Calculated properties

- ordered ScAgTiSe3.5S0.5 (Cm): TM (remark: doubtful: it includes the strain energy of another functional's geometry) enthalpy of formation -1.1 eV/atom
- AlGeTe3 (P-31m), two-dimensional structure, 1-layer slab: rVV10 enthalpy of formation -0.1 eV/atom
- Lu6PS4 (Cmcm): PET-OMAD-S (machine-learned potential) enthalpy of formation -1.6 eV/atom
- ordered Cs0.5K0.5ScTe2 (C2/m): PET-OMat-S (machine-learned potential) enthalpy of formation -1.2 eV/atom
- ordered Hf0.5Zr0.5N (P-6m2): MACE-MPA-0 (machine-learned potential) enthalpy of formation -1.7 eV/atom
- ordered Hf0.5Zr3.5V3Fe3W2 (R3m): DFT-r2SCAN enthalpy of formation -0.1 eV/atom
- Cu2Ag4Au2Al (Cm): DFT-HSE06 enthalpy of formation -0.1 eV/atom
- SnSi4Ge4C (Cm): BLYP (remark: doubtful: it includes the strain energy of another functional's geometry) enthalpy of formation 0.3 eV/atom
- InGaNAs (R3m): TM (remark: doubtful: it includes the strain energy of another functional's geometry) enthalpy of formation 0.1 eV/atom
- Cu2ZnO3 (Pmmn): MACE-MPA-0 (machine-learned potential) enthalpy of formation -0.9 eV/atom
- TiFeCuAl (F-43m): PET-OMat-S (machine-learned potential) enthalpy of formation -0.3 eV/atom
- corundum-type titanium(III) oxide: DFT-HSE06 enthalpy of formation -3.0 eV/atom; vs experimental value: formation enthalpy -1520.9 kJ/mol (β, 298 K)
- Hf4Ti2PdSb (Pm): DFT-r2SCAN enthalpy of formation -0.3 eV/atom
- BaSrIn4P4 (P2/m): PET-MAD-S 1.6 (machine-learned potential) enthalpy of formation -0.8 eV/atom
- RbScO2 (I-42d): DFT-HSE06 enthalpy of formation -2.8 eV/atom
- Y3AgCu2 (P4/mmm): MACE-MPA-0 (machine-learned potential) enthalpy of formation -0.3 eV/atom
- Rb2AgAuH6 (I4/mmm): DFT-HSE06 enthalpy of formation -0.1 eV/atom
- Ta5Ru3 (P4/mmm): DFT-PBEsol enthalpy of formation -0.3 eV/atom
- Ni4Zn (I4/m): DFT-HSE06 (remark: doubtful: it includes the strain energy of another functional's geometry) enthalpy of formation -0.1 eV/atom
- Ca4HfNb3N8 (R-3m): DFT (LDA) (remark: doubtful: it includes the strain energy of another functional's geometry) enthalpy of formation -2.0 eV/atom
- Sc4CuAg3O8 (R-3m): DFT-HSE06 enthalpy of formation -2.5 eV/atom
- ordered Ba0.5Sr0.5Ga3Al0.25In0.75 (I4mm): PET-OMat-S (machine-learned potential) enthalpy of formation -0.4 eV/atom
- YAsS4 (P-1), two-dimensional structure, 1-layer slab: r2SCAN+D3(BJ) enthalpy of formation -1.0 eV/atom
- TaTi3P4 (C2): DFT-r2SCAN enthalpy of formation -1.1 eV/atom